Ir5Mn2RuV4 (space group No. 139) | HISS | density of states within about 0.4 eV of the Fermi energy 0.304 states/eV per atom | spin polarization ratio near the Fermi energy 93.25 % | largest single-site spin moment (m_max) 4.307 μ_B
AlGaIn2O6 (space group No. 187), 10 GPa | r2SCAN | minimum optical phonon frequency ω_min at the Γ point (imaginary modes negative) 93.96 cm⁻¹ | κph ∥ c at room temperature 30.70 W/mK
BrCl2K (space group No. 166), applied [1-100]–[0001] shear of +3% | PBEsol | minimum optical phonon frequency ω_min at the Γ point (imaginary modes negative) 77.32 cm⁻¹ | ⟨ε∞⟩ 2.625 | zero-frequency electronic refractive index (directional average) 1.620
Be2H6Ru (space group No. 225) | PBEsol (remark: without LO-TO splitting) | top zone-centre optical mode 2214 cm⁻¹
MoRuSi (space group No. 107) | PET-OMat-S (machine-learned potential) | cell volume per atom 13.7 Å³ per atom
Nb2Ni (space group No. 140) | PBEsol | elastic constant C33 332.5 GPa | elastic constant C44 67.59 GPa | unscreened plasma energy averaged over polarisation directions 4.001 eV | Drude plasma frequency for light polarized in the basal plane 3.828 eV | Drude ħω_p (c-axis component) 4.327 eV | ρ0λ averaged over transport directions 8.452 10⁻¹⁶ Ω m²
CaNa2SSnTe3 (space group No. 8), (100) in-plane biaxial strain of +3%, no out-of-plane cell relaxation | r2SCAN | energy difference ΔE with respect to the unstrained lattice 9.703 meV per atom | mean biaxial stress (tension positive) 1.320 GPa
CrNi3S4 (space group No. 215) | MACE-MPA-0 (machine-learned potential) | cell volume per atom 17.5 Å³ per atom
Pb4HgSSe4 (space group R3m) | TASK | orientationally averaged effective hole mass (harmonic average) 0.302 m0
Cd3STe2 (space group No. 44), -3% (001) biaxial strain | Stillinger-Weber (force field) (remark: without LO-TO splitting) | top zone-centre optical mode 355 cm⁻¹
AgAu2Ga (space group No. 139) | PET-OMat-S (machine-learned potential) (remark: doubtful: it relaxed to a cell whose proportions differ from the given one's by over 8%) | elastic constant C11 74.37 GPa | elastic constant C12 126.9 GPa | elastic constant C13 90.21 GPa | elastic constant C33 100.5 GPa | elastic constant C44 18.33 GPa
CdHg2Zn2Se5 (space group I-4m2), +2% biaxial strain in the (001) plane, other dimensions held | r2SCAN | average nearest-neighbor distance ⟨dNN⟩ 2.598 Å | shortest Hg–neighbor distance in the first coordination shell 2.694 Å | distance from mercury to the furthest atom in its first coordination sphere 2.696 Å